{"formula": "Na2CuBr3", "sg": "P-3m1", "xc": "r²SCAN+D3(BJ)", "remark": "doubtful: it includes the strain energy of another functional's geometry", "ΔE_f [eV atom⁻¹]": -1.4}
{"formula": "PtCoAl2", "sg": "P4/mmm", "xc": "SCAN", "remark": "doubtful: it includes the strain energy of another functional's geometry", "ΔE_f [eV atom⁻¹]": -1.0}
{"formula": "cubic NiGe", "sg": "P213", "xc": "PBE", "remark": "doubtful: it includes the strain energy of another functional's geometry", "ΔE_f [eV atom⁻¹]": -0.1}
{"formula": "novgorodovaite (CaCH2O3Cl)", "xc": "r2SCAN", "remark": "doubtful: it includes the strain energy of another functional's geometry", "ΔE_f [eV atom⁻¹]": -1.8}